DFT results

Q: What does GGA-PBE give for Pb2ZrTiO6 (I4mm)?
A: The a-axis length is 5.670 Å and the c-axis lattice parameter is 8.866 Å.